Within rev-vdW-DF2, BH3 on clean TiN(100) (coverage 0.86 per nm², intact) is found to have a minimum B-N distance between adsorbate B and surface N of 1.54 angstrom.